Calculated properties

Calculations on a single Ru adatom on two layers of pseudomorphic Ni on Co(0001) with transition-state theory on r2SCAN+rVV10 with RPBE's prefactor (remark: not checked against measurements; the added element's arrangement is assumed) yield a single-path hopping rate in the most favorable direction at 25 °C of 9e+10 s⁻¹. With DFT (r2SCAN), we obtain for an H atom (neighbours Zn at 1.62 Å (which has 3 O), Zn at 1.89 Å (4 O); nearest O at 2.65 and 2.88 Å) at an O vacancy holding one H (charge 0; as H on metal; the missing O was bonded to 2 Ga and 2 Zn; nearest metals Zn at 1.8 Å, Zn at 2.2 Å, Ga at 2.7 Å, Ga at 3.1 Å and Ga at 3.4 Å) in amorphous InGaZnO_x (In/Ga/Zn molar ratio 1/3/6) (remark: a learned potential made the glass; this form is never the stable one in HSE06) a local s spin magnetization inside the PAW sphere of 0.001 electrons.